{"formula": "FeNiB2", "sg": "Pmn21", "case": "(100) surface, 6.1 Å film", "xc": "PBEsol", "remark": "doubtful", "DOS near EF (about ±0.2 eV) [states/eV per atom]": 0.485}
{"formula": "Ta2VC3", "sg": "Immm", "case": "(010) slab, 8.7 Å thin film", "xc": "optB88-vdW", "DOS near EF (about ±0.2 eV) [states/eV per atom]": 0.392}
{"formula": "Sn", "case": "(110) film, about 12 Å thick, with Ge for the outermost Sn", "xc": "PBEsol", "DOS near EF (about ±0.2 eV) [states/eV per atom]": 0.677}
{"formula": "Hf2CN", "sg": "P4/mmm", "xc": "PBE", "DOS near EF (about ±0.2 eV) [states/eV per atom]": 0.212, "average vF [10⁵ m/s]": 9.270}
{"formula": "ordered Hf0.5Ti0.5Si2", "sg": "Amm2", "case": "(010) slab, 5.4 Å thin film", "xc": "PBEsol", "DOS near EF (about ±0.2 eV) [states/eV per atom]": 0.827}
{"formula": "Ga", "sg": "Cmce", "case": "(010) slab, 15.5 Å thin film", "xc": "PBE", "remark": "doubtful", "DOS near EF (about ±0.2 eV) [states/eV per atom]": 0.503}
{"formula": "Ni2Ga3", "sg": "P-3m1", "case": "(0001) slab, 9.8 Å thin film", "xc": "PBEsol", "DOS near EF (about ±0.2 eV) [states/eV per atom]": 0.360}
{"formula": "orthorhombic NiGe", "case": "(010) slab, 3.5 Å thin film", "xc": "PBEsol", "DOS near EF (about ±0.2 eV) [states/eV per atom]": 0.688}